Computed values

Within r2SCAN+D4, BaCu2Te2 (space group Pnma) is found to have a volume per atom of 25.5 Å³ per atom.
Within DFT (PBEsol), the (001) surface of AgNiO2 (space group C2/c) (9.9 Å film) is found to have a surface energy γ of 0.64 J m⁻².